We ran DFT (r2SCAN) on monoclinic Al6Cr8Th3LuC6 (#8) and found that its shear modulus is 94 GPa and its Young's modulus is 225 GPa.
When wurtzite-derived BeSiN2 is calculated with DFT (r2SCAN), the shear modulus is 188 GPa and the Young's modulus is 446 GPa.
We ran r²SCAN+U on AlV3O6 (Ia-3) and found that its shear modulus is 92 GPa and its Young's modulus is 241 GPa.
We ran r²SCAN+U on monoclinic FeVO5P (#15) and found that its shear modulus is 73 GPa and its Young's modulus is 190 GPa.
We ran DFT (r2SCAN) on orthorhombic ReZrB3 (#63) and found that its shear modulus is 215 GPa and its Young's modulus is 515 GPa.
When monoclinic VRu3Ca4O14 (#5) is calculated with r²SCAN+U, the shear modulus is 80 GPa and the Young's modulus is 206 GPa.
When Zr11VO24 (P1) is calculated with r²SCAN+U, the shear modulus is 87 GPa and the Young's modulus is 229 GPa.
When tetragonal PbPd9 (#123) is calculated with DFT (r2SCAN), the shear modulus is 44 GPa and the Young's modulus is 121 GPa.